r2SCAN run on Mo3Si (space group Pm-3n), Cr3Si-type structure, in shear on (001) along [110], other stresses relaxed finished: distance between the Mo-Si neighbours that the load stretches most (at 17.5% shear strain) = 2.936 Å, distance between the Mo-Si neighbours that the load stretches most (at 21% shear strain) = 2.993 Å, distance between the Mo-Si neighbours that the load stretches most (at 24.5% shear strain) = 3.051 Å, distance between the Mo-Si neighbours that the load stretches most (at 28% shear strain) = 3.111 Å, distance between the Mo-Si neighbours that the load stretches most (at 31.5% shear strain) = 3.169 Å, distance between the Mo-Si neighbours that the load stretches most (at 35% shear strain) = 3.203 Å